Dy2IrRu3Si4 (C222, no. 21)
functional: DFT (PBEsol)
average distance d_avg from Ir to the 4 nearest atoms: 2.382 Å